Calculated properties

formula  case  theory  mean separation of the defect's hydrogen atom from 2 neighbouring aluminum atoms [Å]
theta-aluminium oxide  H interstitial, charge state -1, Cs symmetry  PBEsol at r2SCAN's lattice  1.631